TaMo2 [P-3m1] / EAM (force field) / softest optical mode frequency at q = 0 (negative if unstable) 124.5 cm^-1